DFT results

r²SCAN run on Zr4IrPt7Ag4 [C2, #5], large pair separation finished: shortest distance between the two Ir atoms = 4.897 Å